Si$_3$As$_2$P [#10] by r²SCAN → mass per unit volume 2.65 g/cc, signed distance to the hull of all other phases (positive above) 36 meV per atom, atomization energy per atom 3.96 eV atom⁻¹
Hg$_7$F$_{12}$ [#123] by r²SCAN → mass per unit volume 9.37 g/cc, signed distance to the hull of all other phases (positive above) 17 meV per atom, atomization energy per atom 2.27 eV atom⁻¹
Na$_3$LaI$_3$Br$_3$ [#8] by r2SCAN+rVV10 → mass per unit volume 3.91 g/cc, atomization energy per atom 3.38 eV atom⁻¹
rubidium niobate (RbNbO$_3$) [#100] by r2SCAN+rVV10 → mass per unit volume 5.57 g/cc, atomization energy per atom 5.99 eV atom⁻¹
MnRh$_2$TeSe$_3$ [#44] by r2SCAN+rVV10 → mass per unit volume 6.87 g/cc, signed distance to the hull of all other phases (positive above) 56 meV per atom, atomization energy per atom 4.24 eV atom⁻¹
alpha-beryllium bromide by r2SCAN+rVV10 → mass per unit volume 3.57 g/cc, signed distance to the hull of all other phases (positive above) -1137 meV per atom, atomization energy per atom 3.42 eV atom⁻¹; vs expt.: density 3.465 g/cm³ (orthorhombic, 298 K), cohesive energy 208.2 kcal/mol, or 3.009 eV per atom (298 K)
NH$_4$HPI$_3$ [#2] by PBE+D3 → mass per unit volume 3.53 g/cc
zinc cyanamide (ZnCN$_2$) [#194] by r2SCAN+D4 → mass per unit volume 4.17 g/cc
Na2Mg(CO3)2 [R-3] by GGA-PBE → mass per unit volume 2.64 g/cc, signed distance to the hull of all other phases (positive above) -11 meV per atom, atomization energy per atom 5.34 eV atom⁻¹; vs expt.: density 2.737 g/cm³ (eitelite)
Mn$_3$S$_4$ [#2] by r²SCAN → mass per unit volume 3.80 g/cc, signed distance to the hull of all other phases (positive above) 21 meV per atom, atomization energy per atom 4.03 eV atom⁻¹
HfIrSn [#216] by r²SCAN → mass per unit volume 12.81 g/cc, atomization energy per atom 6.38 eV atom⁻¹, DOS at the Fermi level 1.176 per eV per atom
RbCuO [#63] by r²SCAN → mass per unit volume 3.89 g/cc, atomization energy per atom 3.55 eV atom⁻¹